Simulation summary

[HSE06, on the structure from r2SCAN+rVV10] BaSr4O5 in R-3m: optical dielectric constant ε_∞ calculated with HSE06 = 3.51